1. trigonal PtSeTe(11-20) surface [P-3m1], film 3.9 angstroms in thickness: PBE ionization potential 4.74 eV
2. fluorite strontium fluoride(110) surface, film 10.0 angstroms in thickness: HSE06@PBE ionization potential 8.22 eV [experimental value: SrF2 (Fm-3m): ionisation energy 10.96 eV (printed as work function, Fermi energy plus half the gap)]
3. tetragonal bismuth oxybromide [P4/nmm], 2D sheet, 2-layer slab: r2SCAN ionization potential 7.45 eV [experimental value: BiOBr (P4/nmm): ionisation energy 5.94 eV (as-prepared powder, UPS)]
4. zinc-blende AlP [F-43m], (110) surface, 7.7 Å film: HSE06 ionization potential 6.28 eV
5. monoclinic Sc2InAlN4(010) surface [C2/m], film 4.8 angstroms in thickness: PBE ionization potential 3.83 eV
6. monoclinic Sn3GeSe8 [P2/m], 2D sheet, 2-layer slab: revPBE+D3(BJ) ionization potential 5.74 eV
7. W2SSe3 [Pmn21], sheet, 1 layer: LDA (remark: doubtful) ionization potential 5.53 eV
8. chromatite (calcium chromate), (110)-oriented surface, film 7.8 angstroms in thickness: PBE (remark: doubtful) ionization potential 7.41 eV